Simulation summary

NbTlNa2O4 [I-42m], biaxial ε∥ = +2%, (110) plane by HSE06+BSE → lowest direct exciton binding energy 0.670 eV, E_opt (first bright exciton) 4.005 eV, n at 589 nm including e–h interaction 2.166
YGeTaO6 [P312], -3% biaxial strain in the (0001) plane, other dimensions held by HSE06+BSE → lowest direct exciton binding energy 0.714 eV, E_opt (first bright exciton) 4.952 eV, absorption edge at α = 10 μm⁻¹ 4.890 eV, reflectivity R(λ = 589 nm) 13.13 %, RI at 589 nm 2.137
Li5HCl4 [I4/mmm] by HSE06+BSE → lowest direct exciton binding energy 1.129 eV, E_opt (first bright exciton) 4.766 eV, n at 589 nm including e–h interaction 1.910
GeBr4 [C2/c], under 8 GPa by HSE06+BSE → lowest direct exciton binding energy 0.711 eV, E_opt (first bright exciton) 3.235 eV, n at 589 nm including e–h interaction 2.300
Mg3WN4 [C2/m] by HSE06+BSE → lowest direct exciton binding energy 0.685 eV, E_opt (first bright exciton) 3.219 eV, n at 589 nm including e–h interaction 2.446
gamma-TeO2 [P2_12_12_1], +1% uniaxial strain parallel to [001] by HSE06+BSE → lowest direct exciton binding energy 0.493 eV, E_opt (first bright exciton) 4.055 eV, absorption edge at α = 10 μm⁻¹ 3.877 eV, reflectivity R(λ = 589 nm) 16.18 %, RI at 589 nm 2.345; vs measured: unstrained TeO2 (P41212): refractive index = 2.26 (at 633 nm)
AlBa3O4F [I4/mcm] by HSE06+BSE → lowest direct exciton binding energy 0.647 eV, n at 589 nm including e–h interaction 1.966
r-BN [R3m], at 1.5 GPa by HSE06+BSE → lowest direct exciton binding energy 0.801 eV, E_opt (first bright exciton) 5.245 eV, n at 589 nm including e–h interaction 2.222; vs measured: BN (cubic, F-43m) at ambient pressure: refractive index = 2.12; BN (hexagonal, P63/mmc) at ambient pressure: exciton binding energy = 130 meV
CaSnTeO6 [P312] by HSE06+BSE → lowest direct exciton binding energy 1.046 eV, E_opt (first bright exciton) 3.904 eV, n at 589 nm including e–h interaction 1.913
ZrAl2SrO6 [R32], constrained to the BaAl2ZrO6 lattice by QSGW+BSE → lowest direct exciton binding energy 0.742 eV, E_opt (first bright exciton) 5.639 eV, n at 589 nm including e–h interaction 1.995
C2H8MgN2O4Se2 [P2_1/c], under 8 GPa by HSE06+BSE → lowest direct exciton binding energy 1.460 eV, E_opt (first bright exciton) 3.477 eV, n at 589 nm including e–h interaction 1.978
CBrN [I4mm], under 2 GPa by HSE06+BSE → lowest direct exciton binding energy 1.988 eV, E_opt (first bright exciton) 4.326 eV, reflectivity R(λ = 589 nm) 8.857 %, RI at 589 nm 1.847